Computed values

formula, symmetry, system, functional, theoretical band gap [eV]
Pt2Zn4InSi (platinum zinc indium silicide), P-6m2, on the lattice of Pt2Zn4AlSi, r²SCAN, 0.0